DFT results

[r²SCAN] amorphous phase of In-Ga-Zn-O with 3:1:2 cation stoichiometry, O atom (bonded to 2 In and 1 Zn; 3.33 Å from the defect) at an O vacancy (charge +2; the missing O was bonded to 1 In, 2 Ga and 1 Zn; nearest metals Zn at 2.0 Å, In at 2.1 Å, Ga at 2.2 Å, Ga at 2.3 Å and In at 3.7 Å) (remark: not checked against measurements; a learned potential made the glass; includes a lasting rearrangement of the glass; without the cell's charged background, about 0.2 eV higher per unit of positive charge; with the core hole its sign may differ): O 1s XPS binding energy shift (initial-state approximation) referenced to the mean of all O sites in the defect-free film = -0.07 eV, ΔE_B(O 1s, initial state) with respect to the same site in the defect-free cell = 0.26 eV
[r²SCAN+rVV10] α-cristobalite SiO₂(101) slab bearing 4.9 single silanols (≡Si-OH) per square nanometer of surface, band of the bend of OH bonded to Hf (2 modes per cell) at the reacting site before the step Hf-O-H* + SiH3(NiPr2) → Hf-O-SiH3* + HNiPr2 (earlier: HfCl4 binds at O-H and loses Cl as HCl, then H2O replaces the grafted group's Cl with OH, releasing HCl (three times)), lateral cell size 1.6 nm² (remark: less sure, as it couples to atoms that were held): assigned motion's contribution to the vibrational band = 61 %
[harmonic transition-state theory on RPBE//rev-vdW-DF2] the reaction Ti(CH3CH(CH3)O)3(NH2)* → Ti(CH3CH(CH3)O)3* + NH2* on N/Ti-terminated TiN(100): log10(k_f/s⁻¹) at 200 °C = -0.2, log10(k_f/s⁻¹) at 300 °C = 2.3, log10(k_f/s⁻¹) at 400 °C = 4.1, log10 of the reverse rate constant in s⁻¹ at 300 °C, per site at unit coverages = 5.9
[ωB97M-V//r²SCAN+rVV10] MeCHO adsorbed on bare α-MoO3(010), adsorbed as the whole molecule, 0.77 per square nanometre (remark: at best metastable, as a reacted form is lower in r2SCAN+rVV10): binding energy to the surface (negative if bound) = -0.47 eV
[PBE0-D3(BJ)//ωB97X-D3(BJ)] gas-phase ligand-exchange reaction CuCl + SiH₂Cl₂ → CuH + SiHCl₃ (remark: not checked against measurements; the saddle lies below the separated products): enthalpic barrier at 298 K from infinitely separated reactants along the singlet reaction path = 13.2 kJ/mol
[LAK + Landauer transport] interstitial F at the Σ3 (111)[1-10] symmetric tilt grain boundary in CsCl-type NiAl, 7.04 solute atoms per nm² (remark: the same calculation in r2SCAN missed its lab check on pure metals' clean boundaries; the solute changed the boundary's structure; may not be converged): solute contribution to the specific grain boundary resistance = 1.06 fΩ m², RA product = 1.78 fΩ m², mean reflection coefficient for electrons = 65.7 %, areal Landauer conductance = 0.3698 ×10¹⁵ S/m²
[ωB97M-V//ωB97X-D3(BJ)] gas-phase ion-pair formation e⁻ + nBu → CH3CH2CH2CH⁺ (rearranged) + H⁻ + e⁻, parent molecule: butyl radical (remark: not checked against measurements): thermodynamic threshold energy at 0 K = 9.93 eV
[PBE0-D3(BJ)/SMD//B3LYP-D4 with 12 explicit outer waters] protolytic equilibrium [GaF₃(H₂O)₃] ⇌ [GaF₃(OH)(H₂O)₂]⁻ + H⁺ in aqueous medium (remark: the same calculation in ωB97M-V/SMD missed its lab check; the method's mean absolute error on like measurements is 2.2 log units): acid ionization constant (pK_a) at 25 °C = 8.0